First-principles data

Calculations on interstitial Cl in amorphous In-Zn oxide (In:Zn = 1:2) with HSE06 (relaxed in HSE06) (remark: a learned potential made the glass; not checked against measurements; a lower hop is often missed; one hop doesn't show how mobile it is; the sites that gave a value needn't be typical) yield a SD of the lowest hop barrier over sites, Cl hopping at charge -1 of 0.23 eV.
With r²SCAN+rVV10//rev-vdW-DF2, we obtain for the reaction IrCp(CO)2* → Ir(CO)2* + (Cp)* on Ir(111) precovered with 1.9 (Cp) per nm² (1.61 nm² cell) (remark: the same calculation in rev-vdW-DF2 missed its lab check on clean surfaces' barriers; the layer has a lower arrangement that the search missed) a saddle-point energy with respect to the gaseous reactant of -2.96 eV and a coverage-induced shift of the transition-state energy from its clean-surface value, both relative to the gas phase of 0.72 eV.
With harmonic transition-state theory on r²SCAN+rVV10//rev-vdW-DF2, we obtain for the reaction Co(tmeda)Cl2* → Co(CH3N(CH2)CH2CH2N(CH3)CH3)Cl2* + H* on Si-terminated CoSi2(111) precovered with 6.1 Co per nm² (1.49 nm² cell, tmeda: tetramethylethylenediamine) (remark: the same calculation in rev-vdW-DF2 missed its lab check on clean surfaces' barriers; the barrier may be too high, as the path starts above the reactants' lowest state; may include the slab's own magnetism; may be too fast, as any rise to the separated fragments isn't counted) a log10 of the reactive sticking coefficient at 300 °C of 0.0.
Calculations on an In atom (with a share of the trapped electrons; neighbours O at 2.12, 2.19, 2.21 and 2.49 Å; nearest metal In at 2.70 Å; 3.76 Å from the defect) at interstitial H (charge -1; as a hydroxyl; nearest metals Ga at 2.4 Å, Ga at 2.5 Å, In at 2.6 Å, Ga at 2.8 Å and In at 3.2 Å) in amorphous phase of In-Ga-Zn-O with 2:3:1 cation stoichiometry with r2SCAN (remark: such values missed their lab check, which had only other elements; a learned potential made the glass; the structure isn't a minimum in HSE06; metals trap two of the electrons, and in HSE06 such forms are almost never as stable as charge +1) yield a ¹¹⁵In quadrupolar coupling constant C_Q of -302 MHz and a quadrupolar asymmetry of 0.25.